Compound; Space group; System; Theory; Remark; Result
V-Pd-Ga compound VPdGa; P63/mmc, hexagonal; -; DFT-r2SCAN; "not the ground state; doubtful"; "crystal density 8.880 g/cm^3; avg. NN distance rNN 2.538 Å; lattice constant a 4.343 Å; unit-cell edge length c 5.199 Å; average distance from the Pd site to its 11 nearest neighbors 2.697 Å"
SrAg2Te2; I4/mmm; -; DFT-PBEsol; -; bulk modulus B0 50 GPa
Ti-Mn-Fe compound TiMn2Fe5; I4/mmm, tetragonal; (001) plane strained biaxially by +1.5%; SevenNet-l3i5 (machine-learned potential); -; "strain-induced change in total energy 2.682 meV/atom; average in-plane normal stress (+ tensile, − compressive) 2.183 GPa"
Hf-Co-Ga compound Hf4CoGa; P4/mcc, tetragonal; -; SevenNet-0 (machine-learned potential); -; "C44 27.28 GPa; Poisson's ratio from the Hill-averaged bulk and shear moduli 0.392; polycrystalline longitudinal sound velocity 3.587 km s⁻¹; vt (polycrystal) 1.513 km s⁻¹; Debye temperature from elastic wave velocities 190.9 K"
WCrPt6; Pmm2; -; DFT-r2SCAN; -; "average DOS within approximately ±0.4 eV of the Fermi level 0.873 states/eV per atom; highest spin moment of any atom 3.242 μB"
Ag-Cu-Co-Sn compound AgCuCoSn; Pmmm, orthorhombic; -; SG4; -; "average DOS within approximately ±0.2 eV of the Fermi level 0.643 states/eV per atom; mean Fermi velocity ⟨vF⟩ 3.668 10⁵ m/s"
W-Mo-Ru compound W3Mo2Ru5; P4/mmm, tetragonal; -; MACE-MPA-0 (machine-learned potential); -; "isotropic shear modulus μ (Hill approximation) 110.5 GPa; Hill-averaged Young's modulus 292.5 GPa; C11 476.0 GPa; C12 153.6 GPa; C13 208.2 GPa; C33 399.6 GPa"
In2B4PSb5; P3m1, trigonal; (0001) plane strained biaxially by +0.75%; r2SCAN+rVV10; doubtful; strain-induced change in total energy 1.213 meV/atom
Sr3MoO6; C2/m; -0.75% uniaxial strain along [010]; DFT-r2SCAN; -; theoretical direct gap Eg,dir 2.812 eV
cesium thallium mercury antimonide (CsTlHg2Sb2); P-3m1, trigonal; -; MACE-MPA-0+D3(BJ) (machine-learned potential); -; bulk modulus B0 21 GPa
Ta-Ag compound Ta3Ag2; I4/mmm, tetragonal; -; r2SCAN+rVV10; -; mean atomic volume 17.3 A^3/atom
InGeP; P63mc; -; BEEF-vdW; doubtful: it relaxed to a cell whose proportions differ from the given one's by over 8%; "reflectance (589 nm) 63.47 %; 589 nm refractive index 3.907; k (589 nm) 4.324; 193 nm refractive index 0.606; k (193 nm) 2.207"